crystal, space group, system, functional, remark, result
isolated In adatom on H-terminated 4H-SiC(0001) (one H per topmost Si), -, -, rev-vdW-DF2, the same calculation in r2SCAN+rVV10 missed its lab check on metal adatoms, adsorption energy relative to the free atom (negative = bound) -0.413 eV
"SiN:H (Si-rich, amorphous, H content 13 at.%, model Si₅₂N₅₆H₁₆)", -, "reaction Si-H + HBr → Si-Br + H2 of one molecule with one Si-H bond, search over bonds of this kind, lowest result", r2SCAN+rVV10, this method missed its lab check on reaction energies; the glass is a bond-switching model, "E_products − E_reactants (free molecule and empty glass as reactants, byproduct removed to the gas phase) -1.38 eV"
defect complex V_Al + 3 H near the heterointerface of an amorphous Al₂O₃ film on amorphous InGaZnO₄, -, at a depth of 1.8 Å in amorphous Al₂O₃ from interface 1, DFT-HSE06, one site in one model; includes a wider rearrangement of the stack; not checked against measurements, "binding energy relative to 3 separated H interstitials 5.2 Å deep in amorphous Al₂O₃ (positive for binding), with the Fermi level at the a-InGaZnO₄ midgap 3.23 eV; Eb (positive = bound) vs. 3 isolated interstitial H atoms 5.2 Å into a-Al₂O₃, EF at the CBM of a-InGaZnO₄ 3.23 eV"
gaseous AsH(NHMe)2, -, name: bis(methylamino)arsine, binary-encounter-Bethe (BEB) theory on G0W0 levels//ωB97X-D3(BJ), this method missed its lab check, maximum total electron-impact ionization cross section 15.9 Å²
monoclinic ZrO2, P21/c, "C on O's site, on the O site with 3 Zr neighbours at a mean 2.09 Å, net spin 0 μB at charge +4 and 1 μB at charge +3", HISS, "it has rearranged away from the named sites; the host also self-traps holes; such barriers missed their lab check, and real ones can be far lower", "classical hole trapping barrier from configuration-coordinate potential energy curves, defect charge +3 before capture 0.57 eV; Marcus activation energy for hole capture by the defect in charge state +3 0.53 eV"
"hexagonal La₂O₃(0001) surface, bare", -, "etch step SF4(g) → F (on 3 La) + SF3 (on 2 La and 1 O), with the surface's La-O formed (SF4 breaking its S-F bond), cell area 1.20 nm²", r2SCAN+rVV10, charges from the smooth valence density, "net Bader charge on the atoms originating from the gas, with the products adsorbed -0.34 e"
"Pca2₁ ZrO₂ with 3.12% Be on cation sites, compensated by vacancies on 1.56% of O sites", -, "film orientation (001), biaxial strain +2%, one Zr₃₁BeO₆₃ SQS, switching path: uniform, via Pbcm, oxygen through the cation planes", DFT-r2SCAN, the same calculation in r2SCAN+rVV10 missed its lab check; real films switch at far lower fields, "ideal coercive field from the steepest point of the switching energy profile, forward 21.6 MV/cm; intrinsic Ec from the steepest slope of the path (backward) 13.5 MV/cm"
amorphous InGaZnO_x (In/Ga/Zn molar ratio 1/2/1), -, "Zn atom (neighbours O at 1.93, 2.05 and 2.31 Å; H at 1.60 Å; nearest metal Ga at 2.83 Å; 1.6 Å from the defect) at interstitial H (charge -1; as H on metal; nearest metals Zn at 1.6 Å, Zn at 1.8 Å, Zn at 2.9 Å, In at 3.3 Å and Ga at 3.5 Å)", DFT-r2SCAN, "not checked against measurements; a learned potential made the glass; usually not the lowest form at this charge; includes a lasting rearrangement of the glass; without the cell's charged background, about 0.2 eV higher per unit of positive charge; with the core hole its sign may differ", "initial-state Zn 1s core-level shift (CLS) from the mean Zn binding energy in the defect-free film 0.62 eV; Zn 1s binding energy shift without final-state effects, relative to the same atom in the absence of the defect 0.21 eV"
GaAs (gallium monoarsenide), F-43m, "Zn in an interstitial site at the Ga core of the sessile vacancy-type Frank partial, b = 1/3⟨111⟩, line direction ⟨110⟩, stacking fault on (111), lowest-energy core structure found, one defect per 16.0 Å of dislocation line", DFT-r2SCAN, -, "shortest interatomic distance to Zn at the core in charge state 0 2.49 Å; Löwdin charge on Zn at the dislocation core in charge state 0 1.24 e; core-centre distance of the minimum-energy site, charge 0 4.0 Å; excess Voronoi cell volume in the defect-free core at its preferred segregation site (charge state 0) 7.0 %"
gaseous GaCl(NH3), -, name: amminechlorogallium, binary-encounter-Bethe (BEB) theory on G0W0 levels//ωB97X-D3(BJ), not checked against measurements, electron collisional ionisation rate coefficient in a Maxwellian plasma with kT_e = 2 eV 5.3e-16 m³/s; electron collisional ionisation rate coefficient in a Maxwellian plasma with kT_e = 3 eV 3.6e-15 m³/s; electron collisional ionisation rate coefficient in a Maxwellian plasma with kT_e = 5 eV 2e-14 m³/s; electron collisional ionisation rate coefficient in a Maxwellian plasma with kT_e = 10 eV 8.7e-14 m³/s
near-interface H interstitial in Al₂O₃/Ge(001), -, "2.2 Å into the Ge from interface 2, the lower (001) face of Ge against Al2O3, bonded to 1 O at charge +1, bonded to 1 Ge at charge -1", DFT-r2SCAN, one site in one model; shallow levels aren't counted; its depth differs with its charge, stable defect charge state q from VBM to CBM of Ge 1 e
amorphous InGaZnO_x (In/Ga/Zn molar ratio 2/3/1), -, "O atom (bonded to 3 Ga; to 1 In and 3 Ga without the defect; 2.92 Å from the defect) at an O vacancy (charge +2; the missing O was bonded to 2 In and 1 Ga; nearest metals In at 2.1 Å, In at 2.4 Å, Ga at 2.8 Å, Ga at 3.1 Å and Zn at 3.3 Å)", HSE06 on r2SCAN geometries, such values missed their lab check; a learned potential made the glass; includes a lasting rearrangement of the glass, ¹⁷O quadrupole coupling constant (C_Q) 4.61 MHz
amorphous In-Ga-Zn oxide (In:Ga:Zn = 4:2:3), -, "O atom (bonded to 1 In, 1 Ga and 2 Zn; 3.97 Å from the defect) at interstitial H (charge +1; as a hydroxyl; nearest metals In at 2.6 Å, In at 2.7 Å, In at 2.8 Å, In at 2.9 Å and Ga at 3.1 Å)", LAK on r2SCAN geometries, such values missed their lab check; a learned potential made the glass, ¹⁷O quadrupole coupling constant (C_Q) -2.27 MHz
a-Al₂O₃ with OH coverage of 7.2 nm⁻², -, "C atom (bonded to 3 H and C; one of 4 alike) of intact adsorbed Hf(OEt)4, at a coverage of 0.45/nm²", r2SCAN ΔSCF on r2SCAN+rVV10 geometries, "not checked against measurements; one small patch, and a learned potential made the glass; the surface is metastable, as it has a lower form; a bond of the surface opens", core-level C 1s binding-energy shift (relative to C bonded to 3 H and C in gaseous Hf(OEt)4) -0.66 eV; initial-state part of the C 1s shift (relative to C bonded to 3 H and C in gaseous Hf(OEt)4) -0.12 eV; final-state (screening) part of the C 1s shift (relative to C bonded to 3 H and C in gaseous Hf(OEt)4) -0.54 eV
baddeleyite-type hafnium(IV) oxide, -, "Y substitutional on Hf complexed with a Zr substitutional on Hf, charge -1, atom: O with 1 Zr at 1.99 Å, 1 Hf at 2.08 Å and 1 Y at 2.17 Å, 2.0 Å from the defect", PBEsol ΔSCF on r2SCAN geometries, such values missed their lab check, O 1s core-level shift relative to the same site in the perfect crystal -0.53 eV; O 1s core-level shift with respect to the site-averaged pristine bulk value -0.77 eV
NbN (niobium(III) nitride), P-6m2, Zn substitutional on N, RPBE on r2SCAN geometries, not checked against measurements, dissolution energy of Zn with bulk Zn and N₂ as reference states 7.84 eV
bare amorphous InGaZnO4, -, "band of the Al-C stretch of CH3 bonded to Al (one mode per cell) at the reacting site before the step AlMe2* → AlMe* + Me* (earlier: AlMe3 monomer dissociates at its bond to Me), 1.2 nm² cell", DFT-PBEsol, "not checked against measurements; one small patch, and a learned potential made the glass", absolute IR intensity A per cell (E-field perpendicular to the surface) 2.3 km/mol
amorphous InGaZnO_x (In/Ga/Zn molar ratio 1/4/1), -, "O atom (bonded to 1 In, 1 Ga and 1 Zn; 3.79 Å from the defect) at an O vacancy (charge +2; the missing O was bonded to 2 Ga and 1 Zn; nearest metals Ga at 1.9 Å, Zn at 2.1 Å, Ga at 2.6 Å, Ga at 3.4 Å and Ga at 3.4 Å)", LAK on r2SCAN geometries, "such values missed their lab check; a learned potential made the glass; includes a lasting rearrangement of the glass; the sign means little, as η is near 1", ¹⁷O quadrupole coupling constant (C_Q) -4.96 MHz
La/Sc co-doped BaTiO₃ perovskite (4 La replacing Ba and 4 Sc replacing Ti per 8 f.u.), -, "single quasirandom supercell relaxed to zero stress, Cc, pseudocubic axes ordered a ≤ b ≤ c", DFT-PBEsol, "the same calculation in r2SCAN+rVV10 missed its lab check; the cell is polar, so this may be a frozen ferroelectric's response", soft-mode frequency along the a axis 61 cm⁻¹; soft-mode frequency ωs in the b direction 61 cm⁻¹; soft-mode frequency (E ∥ c) 73 cm⁻¹; fraction of the a-axis ionic permittivity due to the soft mode 0.11; fraction of the b-axis ionic permittivity due to the soft mode 0.11; soft-mode fraction of the ionic dielectric constant along c 0.22
aqueous reaction SiF₃(Ge(SiH₃)₃) + H₂O₂ → SiF₃(OGe(SiH₃)₃) + H₂O, -, "undissociated species, c = 1 mol/L, pure H2O as implicit solvent only", LC-ωPBE-D3(BJ)/SMD//B3LYP-D4, checked against only a few measurements, free energy of reaction ΔGr (T = 25 °C) -434.2 kJ mol⁻¹
"cleavage of Si-C in Si(OH)₃-C₆H₅(aq) under acid hydrolysis by H₃O⁺, cluster model of an as-deposited or plasma-exposed low-k dielectric film", -, "3 extra explicit H2O, [etchant] = 1 M, direct route, no adduct", ωB97M-V/SMD//B3LYP-D4, "this method missed its lab check; probably too high, as the hydronium must stay beside the bond", "free energy of the pre-reaction complex with respect to the isolated reactants at 25 °C 22.7 kJ mol⁻¹; free energy of activation for step 1 (hydrogen transfer) relative to the separate reactants at 25 °C 129.8 kJ mol⁻¹; G(intermediate) − G(separated reactants) with the bond still intact at 25 °C 84.9 kJ mol⁻¹; Gibbs energy of the second transition state relative to the separated reactants (Si-O forms and Si-C breaks, 25 °C) 100.8 kJ/mol; ΔG(separated reactants → product complex) at 25 °C -60.9 kJ mol⁻¹"
"O adsorbed on clean Pd(111), coverage 7.6 nm⁻²", -, "reaction 1/2 O2(g) → O(surface), 0.79 nm² supercell", RPBE//r2SCAN+rVV10, "r2SCAN+rVV10 missed its lab check; a rebuilt layer, which a real surface needn't reach; its electronic state is in doubt; r2SCAN+rVV10's magnetism here may be an artefact", "avg. reaction energy, zero to current coverage -0.54 eV; interval-averaged reaction energy (coverage from 5.1/nm² to the current coverage) -0.13 eV"
3-atom cobalt nucleus on the clean monoclinic WO₃(001) surface, -, energetically preferred flat adsorption geometry, r2SCAN+rVV10, may include a change of the surface itself, shortest Co-Co distance in the cluster 2.19 Å; d_min(O_surf) 1.93 Å; net Bader charge of the cluster 1.70 e; net spin magnetization of the cluster by Hirshfeld partitioning 6.8 μ_B; cluster adhesion energy referenced to the unrelaxed gas-phase cluster in its supported shape (positive means bound) 6.72 eV
decomposition of surface-bound CH₃C to surface-bound CH₂C and hydrogen adatom on Ir(100), -, -, RPBE//rev-vdW-DF2, not checked against measurements, reaction energy at infinite separation of the adsorbed species 0.24 eV